Within a collision-limit estimate on ωB97M(2)//PBE0-D3(BJ), the gas-phase reaction Ta(NtBu)(NEtMe)3 → Ta(NtBu)(NEtMe)2 + NEtMe (remark: not checked against measurements) is found to have an upper-limit estimate of log10(k_∞ / s⁻¹) at T = 200 °C of -22.0, an upper-limit estimate of log10(k_∞ / s⁻¹) at T = 300 °C of -14.5 and an upper-limit estimate of log10(k_∞ / s⁻¹) at T = 400 °C of -9.2. Within a collision-limit estimate on PBE0-D3(BJ), the gas-phase reaction BMe2(NHMe) → BMe2 + NHMe (remark: not checked against measurements) is found to have an upper-limit estimate of log10(k_∞ / s⁻¹) at T = 200 °C of -38.3, an upper-limit estimate of log10(k_∞ / s⁻¹) at T = 300 °C of -28.2 and an upper-limit estimate of log10(k_∞ / s⁻¹) at T = 400 °C of -21.0. Within a collision-limit estimate on r2SCAN-D4//PBE0-D3(BJ), the gas-phase reaction PtCl2(tmeda) → PtCl(tmeda) + Cl (tmeda: tetramethylethylenediamine) (remark: not checked against measurements) is found to have an upper-limit estimate of log10(k_∞ / s⁻¹) at T = 200 °C of -25.3, an upper-limit estimate of log10(k_∞ / s⁻¹) at T = 300 °C of -17.8 and an upper-limit estimate of log10(k_∞ / s⁻¹) at T = 400 °C of -12.5. Within a collision-limit estimate on CCSD(T)//PBE0-D3(BJ), the gas-phase reaction NbCl5(thf) → NbCl5 + THF (thf: tetrahydrofuran) (remark: not checked against measurements) is found to have an upper-limit estimate of log10(k_∞ / s⁻¹) at T = 200 °C of 7.9, an upper-limit estimate of log10(k_∞ / s⁻¹) at T = 300 °C of 9.8 and an upper-limit estimate of log10(k_∞ / s⁻¹) at T = 400 °C of 11.0. the gas-phase reaction W(CO)5(N2) → W(CO)4(N2) + CO was studied in a collision-limit estimate on CCSD(T)//PBE0-D3(BJ) (remark: not checked against measurements), where its upper-limit estimate of log10(k_∞ / s⁻¹) at T = 200 °C equals -1.1, its upper-limit estimate of log10(k_∞ / s⁻¹) at T = 300 °C equals 2.4 and its upper-limit estimate of log10(k_∞ / s⁻¹) at T = 400 °C equals 4.8. Within a collision-limit estimate on PBE0-D3(BJ), the gas-phase reaction AsCl2(OEt) → AsCl2 + OEt (remark: not checked against measurements) is found to have an upper-limit estimate of log10(k_∞ / s⁻¹) at T = 200 °C of -12.4, an upper-limit estimate of log10(k_∞ / s⁻¹) at T = 300 °C of -6.8 and an upper-limit estimate of log10(k_∞ / s⁻¹) at T = 400 °C of -2.8. the gas-phase reaction GeH3(tBu) → GeH3 + tBu was studied in a collision-limit estimate on PBE0-D3(BJ) (remark: not checked against measurements), where its upper-limit estimate of log10(k_∞ / s⁻¹) at T = 200 °C equals -10.5, its upper-limit estimate of log10(k_∞ / s⁻¹) at T = 300 °C equals -5.3 and its upper-limit estimate of log10(k_∞ / s⁻¹) at T = 400 °C equals -1.7. the gas-phase reaction Zr(NMe2)3(OSiH3) → Zr(NMe2)2(OSiH3) + NMe2 was studied in a collision-limit estimate on r2SCAN-D4//PBE0-D3(BJ) (remark: not checked against measurements), where its upper-limit estimate of log10(k_∞ / s⁻¹) at T = 200 °C equals -17.8, its upper-limit estimate of log10(k_∞ / s⁻¹) at T = 300 °C equals -11.2 and its upper-limit estimate of log10(k_∞ / s⁻¹) at T = 400 °C equals -6.6. Within a collision-limit estimate on ωB97M-V//PBE0-D3(BJ), the gas-phase reaction [Hf(OiPr)4]2 → 2 Hf(OiPr)4 (remark: not checked against measurements) is found to have an upper-limit estimate of log10(k_∞ / s⁻¹) at T = 200 °C of 5.9, an upper-limit estimate of log10(k_∞ / s⁻¹) at T = 300 °C of 9.2 and an upper-limit estimate of log10(k_∞ / s⁻¹) at T = 400 °C of 11.5. Within a collision-limit estimate on PBE0-D3(BJ), the gas-phase reaction Ti(NiPr2)4 → Ti(NiPr2)3 + NiPr2 (remark: not checked against measurements) is found to have an upper-limit estimate of log10(k_∞ / s⁻¹) at T = 200 °C of -1.2, an upper-limit estimate of log10(k_∞ / s⁻¹) at T = 300 °C of 3.0 and an upper-limit estimate of log10(k_∞ / s⁻¹) at T = 400 °C of 5.9. the gas-phase reaction GeCl3(OAc) → GeCl3 + OAc was studied in a collision-limit estimate on r2SCAN-D4//PBE0-D3(BJ) (remark: not checked against measurements), where its upper-limit estimate of log10(k_∞ / s⁻¹) at T = 200 °C equals -15.7, its upper-limit estimate of log10(k_∞ / s⁻¹) at T = 300 °C equals -9.5 and its upper-limit estimate of log10(k_∞ / s⁻¹) at T = 400 °C equals -5.2. Within a collision-limit estimate on ωB97M(2)//PBE0-D3(BJ), the gas-phase reaction [ZnHMe]2 → 2 ZnHMe (remark: not checked against measurements) is found to have an upper-limit estimate of log10(k_∞ / s⁻¹) at T = 200 °C of 12.1 and an upper-limit estimate of log10(k_∞ / s⁻¹) at T = 300 °C of 13.0.